Within r²SCAN+rVV10//rev-vdW-DF2, SiCl2 adsorbed on Ni/Si-terminated NiSi(111) precovered with 3.5 Cl per nm² (1.16 nm² cell) (remark: the same calculation in rev-vdW-DF2 missed its lab check on clean surfaces) is found to have an adsorption energy ΔE$_{ads}$ (exothermic negative) of -2.26 eV and a ΔΔE_ads vs. clean surface (positive = weaker binding) of 0.54 eV.

Within RPBE-D3//r²SCAN+rVV10, VO(OiPr)3 adsorbed on hydroxylated α-Al2O3(0001), with 15.3 bridging OH per nm² (coverage 0.73 per nm², intact) (remark: not checked against measurements) is found to have an adsorbate binding energy E$_b$ (more negative = stronger binding) of -1.58 eV.

Within RPBE-D3//r²SCAN+rVV10, WCl$_6$ precursor or gas species adsorbed on hydroxylated anatase TiO$_2$(001), terminal OH site density 4.7/nm² (molecular adsorption, coverage 0.78 nm⁻²) (remark: not checked against measurements; the real surface's reconstruction is left out) is found to have an adsorbate binding energy E$_b$ (more negative = stronger binding) of -0.59 eV.

HCOOH adsorbed on Mo(110) with an F precoverage of 7.1 nm⁻² (1.12 nm² of surface per periodic cell) was studied in optB88-vdW//rev-vdW-DF2 (remark: the same calculation in rev-vdW-DF2 missed its lab check on clean surfaces; the layer rearranges into a higher form than its reference, and a lower one may exist), where its adsorption energy ΔE$_{ads}$ (exothermic negative) equals -1.33 eV and its ΔΔE_ads vs. clean surface (positive = weaker binding) equals 0.39 eV.